Calculated properties

We ran PET-OMat-S (machine-learned potential) on a neutral tellurium vacancy (Vac(Te)) (site 2 of 8) in W2MoVTe8 in P3m1 (36-atom supercell, elemental reference states) (remark: doubtful: it includes the strain energy of another functional's geometry) and found that its E_form is 0.8 eV.
When a neutral iridium vacancy (V(Ir)) in Ti2Ir2In in P4/mbm (40-atom supercell, elemental reference states) is calculated with r²SCAN+SOC, the E_form is 2.4 eV.
We ran r²SCAN on a neutral tellurium vacancy (V(Te)) (next to 1 Cd and 3 Mg) in MgCd5S4Te2 in P3m1 (36-atom supercell, elemental reference states) and found that its E_form is 3.0 eV.
We ran HSE on a neutral S-on-Mo antisite (next to 2 S, 2 Se and 2 Te) in Mo4SSe3Te4 in P1 (24-atom cell, from the pure elements) (remark: doubtful: it includes the strain energy of another functional's geometry) and found that its E_form is 4.9 eV.
We ran MS2 on a neutral Sn-on-Ge antisite in GeSi3C3Sn in Pm (32-atom cell, from the pure elements) (remark: doubtful: it includes the strain energy of another functional's geometry) and found that its E_form is 2.0 eV.
We ran HSE on a neutral platinum vacancy (V(Pt)) in Sc2IrPt in Cmmm (32-atom supercell, elemental reference states) (remark: doubtful: it includes the strain energy of another functional's geometry) and found that its E_form is 2.0 eV.
We ran HSE on a neutral copper self-interstitial (Cu(i)) in K4AuCuAs2 in C2/m (32-atom supercell, elemental reference states) (remark: doubtful: it includes the strain energy of another functional's geometry) and found that its E_form is 2.2 eV.
When a neutral lanthanum vacancy (V(La)) (14-fold site) in La3Pt2Pd2Ge4 in Immm (33-atom supercell, elemental reference states) is calculated with rMS-RPBEl (remark: doubtful: it includes the strain energy of another functional's geometry), the E_form is 4.4 eV.
We ran GGA-PBEsol on a neutral Sb-on-Sc antisite (site 2 of 3) in Sc5Sb4Se in Immm (30-atom cell, from the pure elements) and found that its E_form is 3.2 eV.
When a neutral tin vacancy (V(Sn)) in LaAu5Ga2Sn in P4/mmm (36-atom supercell, elemental reference states) is calculated with mBEEF (remark: doubtful: it includes the strain energy of another functional's geometry), the E_form is 0.7 eV.
When a neutral cobalt vacancy (V(Co)) (site 4 of 7) in Co13Ni3 in Amm2 (32-atom supercell, Ni-rich conditions) is calculated with SevenNet-0 (machine-learned potential), the E_form is 1.0 eV.
We ran SevenNet-0 (machine-learned potential) on a neutral P vacancy (site 1 of 2) in Al5P3As2 in C2 (30-atom cell, from the pure elements) and found that its E_form is 3.7 eV.
We ran WC on a neutral rhodium vacancy (V(Rh)) (4-fold site) in La2Rh3AuGa4 in P-4m2 (30-atom supercell, elemental reference states) (remark: doubtful: it includes the strain energy of another functional's geometry) and found that its E_form is 1.2 eV.
When a neutral Ge-on-Te antisite (site 1 of 2) in Y8GaGe3Te4 in R-3m (32-atom cell, from the pure elements) is calculated with PET-OMat-S (machine-learned potential), the E_form is 1.7 eV.
When a neutral Ir-on-V antisite (site 2 of 2) in V2Ru3Ir3 in P-6m2 (24-atom cell, from the pure elements) is calculated with r²SCAN, the E_form is 0.5 eV.
We ran MACE-MPA-0+D3(BJ) (machine-learned potential) on neutral hydrogen in an interstitial position (H(i)) in Al4GeSiO10 in Amm2 (48-atom supercell, elemental reference states) and found that its E_form is 1.2 eV.
When a neutral copper vacancy (V(Cu)) (next to 4 Ag, 6 Cu and 2 Ni) in NiAgCu6 in Pm (32-atom supercell, elemental reference states) is calculated with r²SCAN+rVV10 (remark: doubtful: it includes the strain energy of another functional's geometry), the E_form is 0.9 eV.
When a neutral fluorine vacancy (V(F)) in Li4HF3 in Pm-3m (32-atom supercell, elemental reference states) is calculated with r²SCAN, the E_form is 7.4 eV.
When a neutral boron vacancy (V(B)) in SrInB2O6 in R-3 (40-atom supercell, elemental reference states) is calculated with MACE-MPA-0 (machine-learned potential), the E_form is 5.9 eV.
When a neutral zinc vacancy (V(Zn)) (5-fold site) in La2AgZn3Ga4 in P-4m2 (30-atom supercell, elemental reference states) is calculated with HSE (remark: doubtful: it includes the strain energy of another functional's geometry), the E_form is 1.2 eV.
We ran r²SCAN+rVV10 on a neutral yttrium vacancy (V(Y)) in Y12Ni6Sn in Im-3 (38-atom supercell, elemental reference states) and found that its E_form is 2.7 eV.
When a neutral Mn-on-Mg antisite in MgMn2Te4 in I41/amd (28-atom cell, from the pure elements) is calculated with PET-OMat-S (machine-learned potential), the E_form is 1.2 eV.
When a neutral cadmium self-interstitial (Cd(i)) in CdSnCl6 in R-3 (32-atom supercell, elemental reference states) is calculated with PET-MAD-S 1.6 (machine-learned potential), the E_form is -0.7 eV.
When a neutral I interstitial in Cs3MnI5 in I4/mcm (36-atom cell, from the pure elements) is calculated with HSE (remark: doubtful: it includes the strain energy of another functional's geometry), the E_form is 0.9 eV.